DFT results

LiSbF6 in R-3; r²SCAN+rVV10; volume: 12.0 Å³ per atom
BaGaN in P4/nmm; r²SCAN+rVV10; volume: 21.6 Å³ per atom
Ca6BiAsN2 in Fm-3m; r²SCAN; volume: 22.3 Å³ per atom
NaCaSb in P4/nmm; r²SCAN+rVV10; volume: 28.9 Å³ per atom
AlB2-type YbSi2; r²SCAN; volume: 18.3 Å³ per atom
cesium lithium antimonide (CsLi2Sb) in Pmmn; r²SCAN; volume: 32.0 Å³ per atom
SrTl3 intermetallic in Pm-3m; r²SCAN; volume: 30.2 Å³ per atom
Mo3Re3Si2B in P-62m; r²SCAN; volume: 13.3 Å³ per atom